pyrite-type gold diantimonide, at the r2SCAN equilibrium geometry by LAK → v_F (Fermi-surface average) 8.05 ×10⁵ m/s